First-principles data

## hexagonal CrTiB4 (P6/mmm, #191)
DFT-r2SCAN results
formation energy per atom: -0.72 eV/atom

## hexagonal AlSc2MnO6 (P-6m2, #187)
DFT-r2SCAN results
mean atomic volume: 10.7 Å³ per atom

## tetragonal V2SiO6 (P42/mnm, #136)
r²SCAN+U results
maximum magnetic moment on an individual atom: 0.80 μ_B
net magnetization: 0.00 T
min(E_non-FM) − EFM: -32 meV per magnetic atom

## orthorhombic Cr7Ge (Pmma, #51)
DFT-r2SCAN results
formation energy per atom: 0.01 eV/atom

## YCo10Al2 (Immm)
DFT-r2SCAN results
maximum magnetic moment on an individual atom: 1.97 μ_B
net magnetization: 1.18 T
abs(P(EF)): 50 %
min(E_non-FM) − EFM: 85 meV per magnetic atom

## TaSn (P-3m1)
DFT-r2SCAN results
density ρ: 9.37 g/cc
energy above the convex hull of competing phases: 82 meV/atom
cohesive energy: 5.58 eV/atom

## cubic Pt2CoTe4 (Fd-3m, #227)
r²SCAN+rVV10 results
density ρ: 9.70 g/cc
energy above the convex hull of competing phases: 119 meV/atom
cohesive energy: 4.14 eV/atom
electronic DOS g(EF): 0.41 per eV per atom

## orthorhombic Ag4HfBa (Pmma, #51)
DFT-r2SCAN results
formation energy per atom: -0.16 eV/atom

## HgCd4S5 (I-4)
r²SCAN+rVV10 results
density ρ: 5.35 g/cc
energy above the convex hull of competing phases: 12 meV/atom
cohesive energy: 2.81 eV/atom
experimental value: HgCd4S5 (phase not stated): density 5.492 g/cm³ (orthorhombic, calculated from X-ray cell)

## tetragonal TiPb3O4 (P42/mbc, #135)
r²SCAN+U+rVV10 results
magnetic moment: 0.00 μ_B/atom

## orthorhombic Pd3Nd2Sb4 (Pnma, #62)
r²SCAN+rVV10 results
formation energy per atom: -0.90 eV/atom

## FeCo2Pd3 (Cmmm)
DFT-r2SCAN results
magnetic moment: 1.38 μ_B/atom

## orthorhombic Co4Cr2P3 (Pnma, #62)
DFT-r2SCAN results
magnetic moment: 0.00 μ_B/atom

## orthorhombic VMgSiO4 (Cmcm, #63)
DFT-r2SCAN results
computed VBM–CBM gap: 1.52 eV

## rhombohedral PaRbN2 (R-3m, #166)
DFT-r2SCAN results
density ρ: 7.56 g/cc
energy above the convex hull of competing phases: -49 meV/atom
cohesive energy: 5.53 eV/atom

## Cu2ZnO4 (Fd-3m)
r²SCAN+U results
formation energy per atom: -0.92 eV/atom

## VMn5C2 (P21/m), double counting: fixed, bands: pbesol, kelvin: 600
PBEsol+DMFT at 600 K with a fixed double counting results
relative DMFT spectral weight of the magnetic ions at the poorer gap edge (taken as 0 for no gap or a gap set by a wide band): 0.00 %

## tetragonal CuIr6Ta7 (P4/mmm, #123)
DFT-r2SCAN results
mean atomic volume: 15.7 Å³ per atom

## orthorhombic FeNbHf2 (Imm2, #44)
DFT-r2SCAN results
formation energy per atom: -0.04 eV/atom

## Y4MnN5 (C2/m)
DFT-r2SCAN results
maximum magnetic moment on an individual atom: 2.99 μ_B
min(E_non-FM) − EFM: -247 meV per magnetic atom

## triclinic VSb2Se7 (P-1, #2)
r²SCAN+rVV10 results
remark: the magnetic order is undecided
maximum magnetic moment on an individual atom: 1.86 μ_B
net magnetization: 0.09 T
min(E_non-FM) − EFM: 0.0 meV per magnetic atom

## monoclinic Sr3O6S (P21/m, #11)
DFT-r2SCAN results
formation energy per atom: -2.60 eV/atom

## tetragonal MoAgPO4F2 (I-4, #82)
r²SCAN+rVV10 results
density ρ: 4.34 g/cc
energy above the convex hull of competing phases: 40 meV/atom
cohesive energy: 5.00 eV/atom

## tetragonal Co4CaN4 (I4/m, #87)
DFT-r2SCAN results
density ρ: 6.16 g/cc
energy above the convex hull of competing phases: 138 meV/atom
cohesive energy: 4.56 eV/atom
electronic DOS g(EF): 0.55 per eV per atom

## orthorhombic Co2MnB (Amm2, #38)
DFT-r2SCAN results
maximum magnetic moment on an individual atom: 3.27 μ_B
net magnetization: 0.00 T
abs(P(EF)): 0.00 %
min(E_non-FM) − EFM: -7 meV per magnetic atom

## Li2CoSn5 (C2)
DFT-r2SCAN results
mean atomic volume: 23.7 Å³ per atom

## Cr2InSi (P1)
DFT-r2SCAN results
maximum magnetic moment on an individual atom: 2.24 μ_B
net magnetization: 0.00 T
abs(P(EF)): 5 %

## tetragonal In2CuAsS2 (I-4m2, #119)
DFT-r2SCAN results
magnetic moment: 0.00 μ_B/atom

## hexagonal Ni3Co3P2S (P-62m, #189)
DFT-r2SCAN results
average energy of the filled Ni d states: -2.96 eV

## monoclinic SnTlF3 (Cc, #9)
DFT-HSE06 results
computed minimum direct band gap: 3.87 eV

## rhombohedral Fe6MoTa2 (R-3m, #166)
DFT-PBEsol results
formation energy per atom: -0.18 eV/atom

## tetragonal Al2BaI8 (P-4n2, #118)
DFT-r2SCAN results
mean atomic volume: 53.5 Å³ per atom